{"formula": "tetragonal BaTiO3", "sg": "P4mm", "case": "+2% biaxial strain in the (001) plane, other dimensions held", "xc": "HSE", "theoretical band gap E_g [eV]": 3.2, "expt.": "unstrained BaTiO3 (perovskite, P4mm): band gap 3.22 eV"}
{"formula": "BiSb3S6", "case": "sheet, +1% uniaxial strain in its plane, at right angles to a shortest lattice vector", "xc": "LDA", "theoretical band gap E_g [eV]": 1.4}
{"formula": "CGe3", "sg": "P-4m2", "case": "+2% [100] uniaxial strain, lateral dimensions fixed", "xc": "GGA-PBE", "theoretical band gap E_g [eV]": 0.0}
{"formula": "AuCuIn8", "sg": "C222", "case": "-4.5% biaxial strain in the (001) plane", "xc": "GGA-PBE", "theoretical band gap E_g [eV]": 0.0}